Formula	Symmetry	System	Method	Remark	Result
LaBiAl2O6	P-3m1	-	DFT (PBEsol)	-	orientationally averaged effective hole mass (harmonic average) 1.924 m₀
LiMg	P4/mmm	-	PET-MAD-S 1.6 (machine-learned potential)	doubtful	VRH shear modulus G 15.14 GPa; modulus of elasticity (Hill average) 38.16 GPa; Hill-averaged Poisson ratio 0.260; longitudinal sound velocity vl (polycrystalline) 6.027 km/s; vt (polycrystal) 3.432 km/s; Debye temperature ΘD from the average sound velocity 417.2 K
Fe2CoPd	Pmmm	-	WC	-	theoretical VBM–CBM gap 0.00 eV
trigonal ordered Cd0.25Zn0.75S	P3m1	under biaxial strain of +1.5% in the (0001) plane	PET-OMat-S+D3(BJ) (machine-learned potential)	-	average volume per atom 21.2 Å3/atom
trigonal Ga2BAs3	P3m1	-	r2SCAN meta-GGA	-	average volume per atom 19.7 Å3/atom
orthorhombic Hf2NiCu	Amm2	(010) in-plane biaxial strain of +1.6%, no out-of-plane cell relaxation	DFT (PBE)	-	⟨vF⟩ 2.101 10⁵ m/s
monoclinic SnSi6Ge7	C2	-	DFT (PBEsol)	-	shortest Si nearest-neighbour distance 2.393 Å; longest Si–neighbour distance in the first coordination sphere 2.423 Å
Mn6GaSn	P-6m2	no spin	DFT-LDA	doubtful: it includes the strain energy of another functional's geometry	energy referenced to the solution from a ferromagnetic initial guess 48.59 meV per Mn atom